Simulation summary

## low-density amorphous InGaZnO4 (5.53 g/cm³), In atom (bonded to 5 O at 2.03 to 2.17 Å), undefected host, quenched structure no. 4
r2SCAN results
remark: such values missed their lab check, which had only other elements; a learned potential made the glass; the sign means little, as η is near 1
¹¹⁵In quadrupolar coupling constant C_Q: 208 MHz
asymmetry parameter of the nuclear quadrupole interaction: 0.99